Q: What does r²SCAN give for a magnesium atom occupying an indium lattice site (site 1 of 2) in Pt₁₂PdIn₃ (P4/mmm, tetragonal) (site fraction 1/6)?
A: The substitution energy is -0.75 eV.